First-principles data

Calculations on Al on C's site next to Mg on C's site in C [Fd-3m] (charge +1, spin 1, about C3v symmetry, nucleus: C with 4 C at 1.49 to 1.55 Å, 1.49 Å from the atom with the most spin, mean of 3 alike) with HSE06 yield a ¹³C isotropic hyperfine parameter a_iso of -8.16 MHz, a ¹³C anisotropic hyperfine parameter b (A∥ = a + 2b) of 0.77 MHz, an integrated spin magnetization in the atom's Voronoi volume of -0.003 electrons, a s-projected spin magnetization within the atom's PAW sphere of -0.002 electrons and a site-projected net spin of p character (PAW sphere) of -0.007 electrons.